Computed values

Formula & Symmetry & Theory & Bandgap calculated with spin–orbit coupling (SOC) [eV] \\
\hline
Sn$_{3}$Zr$_{5}$Te & No. 193 & DFT-r2SCAN & 0.00 \\